First-principles data

Compound  Space group  Theory  Result
Cu2CdSiSeTe3  Cm  DFT-HSE06  lowest zone-centre optic mode frequency (negative when imaginary) 45.60 cm⁻¹
tetragonal Ge2 Mo2 Nb1 Zr1  #99  HSEsol  density of states within about 0.2 eV of the Fermi energy 0.482 states/eV per atom